## SrMgGa3 [I-4m2]
r2SCAN meta-GGA results
E_f: -0.46 eV per atom

## HfBi₂S₅ [Cmcm]
r2SCAN+rVV10 results
E_f: -0.83 eV per atom

## ScPaTiO6 [P-31c]
r2SCAN meta-GGA results
E_f: -3.66 eV per atom

## Mg4ZrPd5 [P4/mmm]
r2SCAN meta-GGA results
E_f: -0.70 eV per atom